{"formula": "Zr8N8Te3Se", "sg": "Imm2", "xc": "r²SCAN", "density [g/cm3]": 6.592, "mean nearest-neighbour (NN) spacing [angstrom]": 2.336, "cell parameter a [angstrom]": 3.693, "lattice parameter b [angstrom]": 27.77, "lattice constant c [angstrom]": 6.405, "mean interatomic distance between selenium and its 12 nearest neighbouring atoms [angstrom]": 3.153}
{"formula": "Ti4VGe3", "sg": "I4/mcm", "xc": "PBEsol", "formation enthalpy [eV atom⁻¹]": -0.72}
{"formula": "AgMnTiS4", "sg": "Imma", "case": "Cu(Ag) center, 1 in 4", "xc": "LDA", "electronic DOS in a window of about ±0.4 eV centered on the Fermi energy [states/eV per atom]": 0.558, "total spin magnetic moment of the cell [Bohr magnetons]": 0.005, "maximum spin magnetic moment on a single atom [Bohr magnetons]": 2.716}
{"formula": "CuO2Br", "sg": "R-3m", "case": "(11-20) slab, 4.7 Å film", "xc": "HISS", "remark": "doubtful", "E_vac − E_CBM [eV]": 6.22}
{"formula": "La3Co2Si2N3", "sg": "I4/mmm", "case": "(100) surface, 3.8 Å film", "xc": "HSE06", "WF [eV]": 2.31}
{"formula": "BaPt3As", "sg": "Cmcm", "case": "(100) slab, 12.7 Å film", "xc": "r²SCAN", "surface energy γ [J m-2]": 0.85}
{"formula": "Pb2Ti3O8", "sg": "P-1", "case": "Sb substituting for Pb, 1 in 4", "xc": "vdW-DF-cx", "remark": "doubtful: it includes the strain energy of another functional's geometry", "energy of substitution [eV]": 1.83}
{"formula": "Ir5Rh4", "sg": "I4/mmm", "case": "(001) slab, 5.7 Å film", "xc": "vdW-DF", "calculated E_g [eV]": 0.00}
{"formula": "ordered GeS0.125Se0.875", "sg": "Pm", "case": "I(Se) center (site 3 of 5), 1 in 14", "xc": "HSE06", "calculated largest spacing between adjacent energy levels near the Fermi level [eV]": 1.246, "calculated electronic gap between occupied and empty levels [eV]": 0.000}
{"formula": "IrIn3", "sg": "Pnma", "case": "(100) surface, 7.5 Å film", "xc": "HSE06", "WF [eV]": 4.04}
{"formula": "AuAsTe4", "sg": "C2/m", "case": "(010) slab, 6.3 Å film", "xc": "PBEsol", "surface energy γ [J m-2]": 0.34}
{"formula": "MgIrZn", "case": "film with its surfaces parallel to the (110) planes, about 9 Å thick, with Al for the outermost Mg", "xc": "HSE06", "electronic DOS in a window of about ±0.2 eV centered on the Fermi energy [states/eV per atom]": 0.383}
{"formula": "NaSbS2", "case": "(001) film, about 11 Å thick", "xc": "PBEsol", "valence band maximum below the vacuum level [eV]": 4.63}
{"formula": "BeZnMg6S8", "sg": "Amm2", "xc": "evGW0@PBEsol", "calculated E_g [eV]": 4.99}
{"formula": "ordered MgSn0.5Si0.5P2", "sg": "I-4", "case": "(100) slab, 5.8 Å film", "xc": "r²SCAN", "E_vac − E_CBM [eV]": 4.01}
{"formula": "ordered CuIn0.5Al0.5SSe", "sg": "C2", "case": "(100) slab, 5.5 Å film", "xc": "PBEsol", "valence band maximum below the vacuum level [eV]": 4.98}
{"formula": "La2Pd2PAsO2", "sg": "P4mm", "case": "Sn substituting for As, 1 in 4", "xc": "PBEsol", "electronic DOS in a window of about ±0.4 eV centered on the Fermi energy [states/eV per atom]": 0.370}
{"formula": "HfZr5FeAs2", "sg": "Amm2", "xc": "PET-OMat-S (machine-learned potential)", "speed of sound (shear waves, polycrystal) [km s⁻¹]": 2.728, "Debye characteristic temperature from elastic data [K]": 337.4}
{"formula": "Pb3CdSSe3", "sg": "P1", "case": "Ag substituting for Cd, 1 in 4", "xc": "TASK", "calculated largest spacing between adjacent energy levels near the Fermi level [eV]": 1.763, "calculated electronic gap between occupied and empty levels [eV]": 0.000}
{"formula": "GdPdTl", "sg": "P-62m", "case": "(10-10) slab, 13.3 Å film", "xc": "HSE06", "net magnetization [μ_B/atom]": 2.46}
{"formula": "ordered Ca2NBr0.5I0.5", "sg": "R-3m", "xc": "r²SCAN", "directionally averaged hole effective mass (harmonic mean) [m_0]": 0.823}
{"formula": "Cs2CuAuCl6", "sg": "I4/mmm", "xc": "HSE06", "electron effective mass [m_0]": 0.79}
{"formula": "IrGe4", "sg": "P3_121", "case": "Ta(Ge) center (site 2 of 3), 1 in 24", "xc": "r2SCAN+D3(BJ)", "energy of substitution [eV]": 0.75}
{"formula": "Ga2NP", "sg": "P-4m2", "xc": "HSE12s", "calculated largest spacing between adjacent energy levels near the Fermi level [eV]": 1.522, "calculated electronic gap between occupied and empty levels [eV]": 1.522}
{"formula": "Mn3Co3Si2", "sg": "R3m", "case": "(11-20) slab, 3.9 Å film", "xc": "r²SCAN", "electronic DOS in a window of about ±0.2 eV centered on the Fermi energy [states/eV per atom]": 0.428, "maximum spin magnetic moment on a single atom [Bohr magnetons]": 4.021}
{"formula": "β-MoB2", "sg": "R-3m", "xc": "r2SCAN+SOC", "electronic DOS in a window of about ±0.4 eV centered on the Fermi energy [states/eV per atom]": 0.285}
{"formula": "In2Ge2O7", "sg": "I4_1/amd", "case": "Te(In) center, 1 in 8", "xc": "HSE06", "calculated largest spacing between adjacent energy levels near the Fermi level [eV]": 2.880, "calculated electronic gap between occupied and empty levels [eV]": 0.000, "measured": "undoped In2Ge2O7 (C2/m): band gap 4.43 eV"}
{"formula": "ordered PtS0.8Se1.2", "sg": "P-3m1", "case": "neutral Se(Pt) center (site 1 of 3), 45-atom cell, from the pure elements", "xc": "BEEF-vdW", "remark": "doubtful: it includes the strain energy of another functional's geometry", "defect formation enthalpy ΔH_f [eV]": 1.63}
{"formula": "Au2GaTe3", "sg": "Cc", "case": "(010) surface, 13.1 Å film", "xc": "HSE06", "remark": "doubtful: it includes the strain energy of another functional's geometry", "surface energy γ [J m-2]": 0.27}
{"formula": "Ba4SnF10", "sg": "I4/m", "xc": "PBEsol", "remark": "without LO-TO splitting", "highest-frequency Γ mode without LO–TO splitting [cm-1]": 309}
{"formula": "ordered Cs0.25Li0.75Ta0.5Nb0.5S3", "sg": "C2/m", "xc": "HSE06", "formation enthalpy [eV atom⁻¹]": -1.00}
{"formula": "CsAuTeSe2", "sg": "C2/c", "case": "(001) surface, 7.3 Å film", "xc": "PBEsol", "surface energy γ [J m-2]": 0.12}